Calculated properties

PBE0-D3(BJ) gives the gas-phase reaction cyclo[C(CH3)(SiH3)CHCHCHCH] → cyclo[C(SiH3)CHCHCHCH] + CH3 (remark: not checked against measurements) a reaction enthalpy at 298 K of 295.4 kJ/mol and a reaction entropy at 298 K and 1 bar of 181 J/(mol K). harmonic transition-state theory on optB88-vdW//rev-vdW-DF2 predicts that Ta(CH3)NCl2* + CH3* formation from Ta(CH3)2NCl2* on the (10-11) plane of ε-TaN with a terminating N layer (remark: the same calculation in rev-vdW-DF2 missed its lab check on barriers) has a log10 of the forward rate constant in s⁻¹ (200 °C) of 9.8, a log10 of the forward rate constant in s⁻¹ (300 °C) of 10.4, a log10 of the forward rate constant in s⁻¹ (400 °C) of 10.8 and a log10 of the backward rate constant in s⁻¹ (300 °C, per site at unit coverages) of -0.2.